Computed values

| crystal | case | theory | remark | total binding energy of the two coadsorbed reactants relative to the free molecules and surface (negative if bound) [eV] |
|---|---|---|---|---|
| a-Si3N4 surface at coverages of 4.3 nm⁻² for NH2 and 4.3 nm⁻² for NH | etch step (*N)SiF3 + HF(g) + NH3(g) → *NH + NH3(g) + SiF4(g) (HF breaking the last Si-N back bond, with NH3 as the proton's relay; once the site has reacted with 2 HF), at the Si that starts bonded to F at 1.57, F at 1.58, F at 1.59 and N at 1.68 Å, whose 1.68 Å bond breaks, 1.16 nm² cell | r2SCAN+rVV10 | not checked against measurements; one patch of a glass that a learned potential made; one site of one small amorphous model; the reference surface relaxed to a lower form; the surface is metastable, as it has a lower form | -1.56 |